DFT results

With r²SCAN+rVV10, we obtain for cesium telluride [Pnma] a volume of 48.6 Å³/atom.
With AMSET without the carriers' screening of phonons (r²SCAN's bands fitted to HSE06's, with spin-orbit coupling), we obtain for NaBiTeSe [R3m] (temperature: 900, bands: hse06, carriers: holes, doping: 19) a p-type carrier mobility at 900 K computed with AMSET of 2 cm²/(V s), an AMSET-calculated p-type mobility at 900 K along the axis with the second-highest mobility of 3 cm²/(V s), a POP share of the total hole scattering rate at 900 K (pure crystal) of 94 %, a 1/τ_POP (holes, pure crystal, 900 K) of 561.5 per ps, an AMSET carrier mobility at a p-type doping level of 10¹⁹ cm⁻³ and T = 900 K of 2 cm²/(V s) and an electrical conductivity σ computed with AMSET for 10¹⁹ cm⁻³ hole doping at 900 K of 3 S/cm.
With r²SCAN+U, we obtain for WMo2O6 [P-31m] a calculated offset of the absorption edge above E_g of 0.16 eV, a 589 nm birefringence of 0.023 and a real refractive index (589 nm) of 4.12.
With HSE06 with spin-orbit coupling where it matters, at 300 K, we obtain for AgMg2AlSe4 [I-42m] a hole density-of-states effective mass (HSE06) of 4.11 mₑ.
Calculations on a (0001)-oriented Tc2Os3C surface [P-3m1] with r2SCAN meta-GGA yield a specific surface energy of 3.16 J/m².
Calculations on CaCr2VO6 [Cmc21] (temperature: 300) with Boltzmann equation in PET-OMat, on a structure that the potential relaxed and DFT didn't yield an isotropic average of the lattice thermal conductivity κ_l at 300 K from MLP-based BTE calculations of 6.82 W/m·K, a maximum directional lattice thermal conductivity κ_lat at T = 300 K (BTE with MLIP force constants) of 8.84 W/m·K, a lowest principal lattice thermal conductivity (LTC) at 300 K from a phonon BTE calculation with a machine learning potential (MLP) of 2.81 W/m·K, a lattice thermal conductivity anisotropy ratio κ_max/κ_min at 300 K (BTE, machine-learned potential) of 3.15, an isotropic average of κ_l at 300 K in the absence of isotopic disorder (MLFF-based Boltzmann transport calculation) of 6.87 W/m·K and a mode-averaged relative phonon linewidth ⟨Γ/ω⟩ (MLFF + BTE, 300 K) of 1.65 %.
With DD-RSH-CAM with spin-orbit coupling, we obtain for BaTe3O8 [P4_2/m] a calculated band-gap energy of 4.64 eV.
With r²SCAN+U, we obtain for MgMnTi3O8 [Pmn2_1] a largest atomic magnetic moment of 3.98 μ_B, a saturation magnetisation μ_0M_s of 0.00 T and an energy gain of the FM state over the most stable alternative spin configuration of -3.3 meV per magnetic atom.
With HSE06 hybrid DFT, we obtain for zinc tin nitride [P-4m2] a N_v*K* (electrons, HSE06) of 0.9, an effective mass m* of electrons along the axis of smallest mass from the HSE06 hybrid functional of 0.11 mₑ, an effective mass m* of electrons along the axis of largest mass from the HSE06 hybrid functional of 0.12 mₑ, a smallest HSE06-calculated vertical energy difference between the electron band and the next band near the CB edge of 2.52 eV, an assured Fermi surface complexity factor for electrons from HSE06 of 0.9 and an assured m*_DOS,e (HSE06) of 0.11 mₑ.
Calculations on ZnSiAs2 [I212121] with r²SCAN+rVV10 yield a net magnetic moment μ of 0.00 μB per atom.
Calculations on (SOF3)(BF4) [R3] with HSE06+D3 yield a heat of formation of -2.14 eV/atom.
With an independent-particle absorption spectrum (r²SCAN, shifted to HSE06's gap), we obtain for Li6BP(PO4)2 [Imm2] a calculated offset of the absorption edge above E_g of 0.00 eV, a 589 nm birefringence of 0.306 and a real refractive index (589 nm) of 1.85.